Calculated properties

MgIn₂TiN₄ (P-6m2) | PET-OMat-S (machine-learned potential) | elastic constant C44: 75.52 GPa | Poisson's ratio (Hill average): 0.348 | longitudinal speed of sound in a polycrystal: 6.044 km/s | transverse speed of sound in a polycrystal: 2.917 km/s | elastic Debye temperature: 408.6 K
Ge4S7Se (P3m1) | PET-OMAD-S+D3(BJ) (machine-learned potential) | elastic constant C44: 13.28 GPa | highest zone-centre vibration of the computed cell: 408.1 cm⁻¹
Sr4PtAu3As4 (P63/mmc) | MACE-MPA-0 (machine-learned potential) | elastic constant C44: 27.27 GPa | highest zone-centre vibration of the computed cell: 189.7 cm⁻¹ | energy of mixing from SrPtAs and SrAuAs in the P63/mmc structure: -1.165 meV/atom
ordered Si₀.₅Ge₀.₃Sn₀.₂ (R3m) | PET-OMat-S (machine-learned potential) | elastic constant C44: 35.07 GPa
WMoN2 (P3m1) | PET-OMAD-S (machine-learned potential) | elastic constant C44: 56.57 GPa
LiNbO3-type LiTaO₃ | DFT (PBEsol) | elastic constant C44: 97.53 GPa | Poisson's ratio (Hill average): 0.216 | longitudinal speed of sound in a polycrystal: 5.824 km/s | transverse speed of sound in a polycrystal: 3.505 km/s | elastic Debye temperature: 526.5 K; vs measured: C44 = 94 GPa (single crystal, 298 K, constant field), Poisson's ratio = 0.207 (trigonal, 298 K, Hill average of single-crystal elastic constants), longitudinal speed of sound = 6.19 km/s, transverse speed of sound = 3.514 km/s (trigonal, 298 K, Hill average of measured adiabatic single-crystal elastic constants), Debye temperature = 452 K (diffraction, tantalum-rich crystal, X-ray Debye-Waller factor)
Ni₂Al₅ (R-3m) | MACE-MPA-0 (machine-learned potential) | elastic constant C44: 43.71 GPa
Sn2S3Se (R-3m) | PET-OMAD-S (machine-learned potential) | elastic constant C44: 23.09 GPa | Poisson's ratio (Hill average): 0.227 | longitudinal speed of sound in a polycrystal: 3.931 km/s | transverse speed of sound in a polycrystal: 2.337 km/s | elastic Debye temperature: 268.3 K
Ni₃CuAl₄ (R-3m) | MACE-MPA-0 (machine-learned potential) | elastic constant C44: 52.98 GPa | Poisson's ratio (Hill average): 0.335
ScAlO₃ (R3c) | MACE-MPA-0+D3(BJ) (machine-learned potential) | elastic constant C44: 105.7 GPa | Poisson's ratio (Hill average): 0.259
ordered Ga₀.₈Al₀.₂P (R3m) | MACE-MPA-0 (machine-learned potential) | elastic constant C44: 36.95 GPa
WGeSi (I4mm) | PET-OMAD-S (machine-learned potential) | elastic constant C44: 151.7 GPa
TaMo₂SbN₂ (P4mm) | PET-OMAD-S (machine-learned potential) (remark: doubtful: the cell is unstable against strain in DFT) | elastic constant C44: 34.01 GPa | Poisson's ratio (Hill average): 0.355 | longitudinal speed of sound in a polycrystal: 5.447 km/s | transverse speed of sound in a polycrystal: 2.582 km/s | elastic Debye temperature: 366.9 K
FeCoNi (I4mm) | SevenNet-0 (machine-learned potential) (remark: doubtful: it relaxed to a cell whose proportions differ from the given one's by over 8%) | elastic constant C44: 65.30 GPa
ordered Sn₀.₅Ge₀.₅S₀.₅Te₀.₅ (R3m) | PET-MAD-S 1.6 (machine-learned potential) (remark: doubtful: it relaxed to a cell whose proportions differ from the given one's by over 8%) | elastic constant C44: 24.87 GPa | Poisson's ratio (Hill average): 0.234 | longitudinal speed of sound in a polycrystal: 3.017 km/s | transverse speed of sound in a polycrystal: 1.777 km/s | elastic Debye temperature: 194.6 K
Al₄Ni₃Ag (R-3m) | EAM (force field) (remark: doubtful: it relaxed to a cell whose proportions differ from the given one's by over 8%) | elastic constant C44: 34.49 GPa | highest zone-centre vibration of the computed cell: 341.4 cm⁻¹ | Poisson's ratio (Hill average): 0.342 | longitudinal speed of sound in a polycrystal: 5.394 km/s | transverse speed of sound in a polycrystal: 2.642 km/s | elastic Debye temperature: 359.9 K
Ti₄CoAlN₂ (P-6m2) | PET-OMat-S (machine-learned potential) | elastic constant C44: 71.36 GPa | Poisson's ratio (Hill average): 0.276 | longitudinal speed of sound in a polycrystal: 7.413 km/s | transverse speed of sound in a polycrystal: 4.126 km/s | elastic Debye temperature: 589.8 K
CdZn₅Se₆ (P3m1) | SevenNet-0 (machine-learned potential) | elastic constant C44: 16.66 GPa
Sr₂CaF₆ (P-3m1) | PET-MAD-S 1.6+D3(BJ) (machine-learned potential) | elastic constant C44: 38.16 GPa
YSc4N5 (I4/m) | PET-MAD-S 1.6 (machine-learned potential) | elastic constant C44: 153.3 GPa | Poisson's ratio (Hill average): 0.170 | longitudinal speed of sound in a polycrystal: 9.008 km/s | transverse speed of sound in a polycrystal: 5.680 km/s | elastic Debye temperature: 813.2 K
ordered Cd₀.₅Hg₀.₅Se₀.₅Te₀.₅ (P3m1) | Stillinger-Weber (force field) | elastic constant C44: 17.77 GPa | Poisson's ratio (Hill average): 0.317 | longitudinal speed of sound in a polycrystal: 3.226 km/s | transverse speed of sound in a polycrystal: 1.671 km/s | elastic Debye temperature: 177.5 K
Y₂Ni₂SiTe (R3m) | PET-OMat-S+D3(BJ) (machine-learned potential) | elastic constant C44: 68.78 GPa | Poisson's ratio (Hill average): 0.269 | longitudinal speed of sound in a polycrystal: 5.179 km/s | transverse speed of sound in a polycrystal: 2.913 km/s | elastic Debye temperature: 359.7 K
TiAgAl2 (P4/mmm) | PET-OMAD-S (machine-learned potential) | elastic constant C44: 70.91 GPa | Poisson's ratio (Hill average): 0.289 | longitudinal speed of sound in a polycrystal: 5.647 km/s | transverse speed of sound in a polycrystal: 3.078 km/s | elastic Debye temperature: 406.9 K
Sb₂SSeTe (R3m) | MACE-MPA-0+D3(BJ) (machine-learned potential) | elastic constant C44: 26.49 GPa | Poisson's ratio (Hill average): 0.315
NbWSe₃Te (P3m1) | rVV10 | elastic constant C44: 10.01 GPa
OsRuFe₆C₈ (R3) | PET-OMat-S (machine-learned potential) | elastic constant C44: 99.97 GPa | highest zone-centre vibration of the computed cell: 818.1 cm⁻¹ | energy of mixing from RuFe3C4 and OsFe3C4 in the R3 structure: 0.260 meV/atom
SnSi2Ge3 (I-4m2) | DFT (PBE) | elastic constant C44: 53.19 GPa | Poisson's ratio (Hill average): 0.214 | Vickers hardness (empirical estimate): 6.752 GPa | longitudinal speed of sound in a polycrystal: 5.257 km/s | transverse speed of sound in a polycrystal: 3.170 km/s | elastic Debye temperature: 359.6 K
YAuZn₄ (P6/mmm) | PET-MAD-S 1.6 (machine-learned potential) | elastic constant C44: 41.41 GPa | Poisson's ratio (Hill average): 0.285
MoGeSi (I4mm) | SevenNet-0 (machine-learned potential) | elastic constant C44: 49.32 GPa
InSc₃O₆ (R3) | DFT (r2SCAN) | elastic constant C44: 83.70 GPa | highest zone-centre vibration of the computed cell: 642.2 cm⁻¹ | Poisson's ratio (Hill average): 0.308 | longitudinal speed of sound in a polycrystal: 7.847 km/s | transverse speed of sound in a polycrystal: 4.134 km/s | elastic Debye temperature: 601.9 K
CdZn3S2Se2 (P3m1) | PET-OMat-S+D3(BJ) (machine-learned potential) | elastic constant C44: 21.60 GPa
RhCoAl₂ (P4/mmm) | PET-OMat-S (machine-learned potential) | elastic constant C44: 118.2 GPa | Poisson's ratio (Hill average): 0.271 | longitudinal speed of sound in a polycrystal: 6.604 km/s | transverse speed of sound in a polycrystal: 3.703 km/s | elastic Debye temperature: 527.4 K